Computed values

Ru3Rh in Pm-3m was studied in r2SCAN meta-GGA, where its lowest optical phonon frequency at Γ (imaginary shown as negative) equals 116.3 cm^-1. 1T-tantalum diselenide in P-3m1 (-0.75% biaxial strain in the (0001) plane) was studied in DFT-LDA, where its lowest optical phonon frequency at Γ (imaginary shown as negative) equals 159.5 cm^-1. Within GGA-PBEsol, ordered Ge0.75Si0.25 in P63mc is found to have a lowest optical phonon frequency at Γ (imaginary shown as negative) of 49.49 cm^-1. ordered W0.75Mo0.25O3 in Pmm2 was studied in PET-OMat-S (machine-learned potential), where its lowest optical phonon frequency at Γ (imaginary shown as negative) equals -73.92 cm^-1.